Computed values

## BePb₂SnTe₄ (space group P2/m)
MACE-MPA-0 (machine-learned potential) results
remark: without LO-TO splitting
highest-frequency Γ mode without LO–TO splitting: 351 1/cm

## Li2CuIn (space group F-43m)
LDA results
remark: without LO-TO splitting
highest-frequency Γ mode without LO–TO splitting: 430 1/cm

## Pu (plutonium) (space group Fddd), biaxially strained by +3.6% in the (010) plane
PBEsol results
remark: without LO-TO splitting
highest-frequency Γ mode without LO–TO splitting: 167 1/cm

## Ca₂ZnNSb (space group P2₁/m)
SevenNet-0 (machine-learned potential) results
remark: without LO-TO splitting
highest-frequency Γ mode without LO–TO splitting: 514 1/cm

## TaFeAs (space group P-62m)
HSE06 results
remark: doubtful: it relaxed to a cell whose proportions differ from the given one's by over 8%; without LO-TO splitting
highest-frequency Γ mode without LO–TO splitting: 298 1/cm

## Pt4CoCu5 (space group C2/m)
SevenNet-l3i5 (machine-learned potential) results
remark: without LO-TO splitting
highest-frequency Γ mode without LO–TO splitting: 224 1/cm

## MnFe₄Al₃ (space group P4/mmm)
LDA results
remark: doubtful; without LO-TO splitting
highest-frequency Γ mode without LO–TO splitting: 379 1/cm

## HgMg₂S₂Se (space group P3m1)
r²SCAN results
remark: without LO-TO splitting
highest-frequency Γ mode without LO–TO splitting: 342 1/cm

## Y₂ScIrAl₃Sn₂ (space group Amm2)
PBEsol results
remark: without LO-TO splitting
highest-frequency Γ mode without LO–TO splitting: 360 1/cm

## PtCuO2 (space group P2/m)
SevenNet-l3i5 (machine-learned potential) results
remark: without LO-TO splitting
highest-frequency Γ mode without LO–TO splitting: 617 1/cm

## Ni₂AgIr₄ (space group Imm2)
PET-OMat-S (machine-learned potential) results
remark: without LO-TO splitting
highest-frequency Γ mode without LO–TO splitting: 230 1/cm

## tetrabasic lead sulfate (Pb₅SO₈), biaxially strained by -2% in the (001) plane
PBEsol results
remark: without LO-TO splitting
highest-frequency Γ mode without LO–TO splitting: 1073 1/cm